DFT results

| Compound | Symmetry | Functional | Result |
|---|---|---|---|
| copper cadmium neptunium oxide (CuCd2NpO6) | C2/m | r2SCAN+U | average Bader charge of Cu 1.23 e; average Bader charge of Cd 1.34 e; average Bader charge of Np 2.78 e; average Bader charge of O -1.12 e |
| niobium gold carbide (Nb2AuC) | R3m | r2SCAN meta-GGA | width of the hyperbolic region 0.00 eV; average interband ε₂ between 800 and 2500 nm 32 |
| C12H8N2O4S | C2/c | r2SCAN+rVV10 shifted to the HSE06 gap | principal refractive index at 589 nm (36° from a) 1.71; index of refraction for b-polarized light (589 nm) 2.20; n(589 nm) at 45° from c 2.70 |
| CuFeCm2O6 | P21/c | r2SCAN+U shifted to the HSE06 gap | calculated optical absorption onset relative to Eg 0.24 eV; direct absorption edge (α = 10 μm⁻¹) 1.89 eV; absorption coefficient at 589 nm from direct transitions 38 per μm; ideal solar conversion efficiency of a 0.5 micron thick PV cell without phonon-assisted absorption 21.9 % |
| Ba3Pd3Ga | C2/m | r2SCAN meta-GGA | stiffness coefficient c46 0.5 GPa |
| rubidium indium bromide (RbIn5Br6) | C2/m | r2SCAN+rVV10 | main component Vzz of the EFG tensor at Rb -1.29 ×10²¹ V/m²; asymmetry parameter of the electric field gradient at Rb 0.75; absolute value of eQV_zz/h at the rubidium nucleus 4.17 MHz; highest NQR transition frequency for Rb 2.27 MHz |
| LaSbTe | I4/mmm | r2SCAN+rVV10 | band center ε_5p − EF of occupied Sb states -2.43 eV; electron occupation of the 5s subshell per tellurium atom 1.7; band center ε_5s − EF of occupied Te states -10.46 eV; electron occupation of the 5p subshell per tellurium atom 4.5; band center ε_5p − EF of occupied Te states -2.13 eV |
| Fe3Te2Se | Cmm2 | r2SCAN+rVV10 | volume per atom 23.7 Å^3/atom |